Simulation summary

Mo2C (Pbcn, no. 60)
functional: PBEsol
enthalpy of formation: -0.2 eV per atom
experimental value: formation enthalpy -52.3 kJ/mol (orthorhombic, 298 K)

tetragonal WB
functional: r2SCAN+D4
isotropic modulus of rigidity: 226 GPa
orientation-averaged Young's modulus: 563 GPa
isotropic Poisson's ratio: 0.245
elastic stiffness coefficient c11: 610 GPa
elastic stiffness coefficient c12: 246 GPa
elastic stiffness coefficient c13: 244 GPa
experimental value: WB (β, orthorhombic Bf CrB-type, Cmcm): Young's modulus 608 GPa

epsilon-FeSi
functional: r2SCANh
site-resolved spin magnetic moment of Fe: 1.75 μ_B

Ca3Cr2Si3O12 garnet
functional: r2SCANh
enthalpy of formation: -3.1 eV per atom
experimental value: formation enthalpy -6034.6 kJ/mol (uvarovite, 298 K)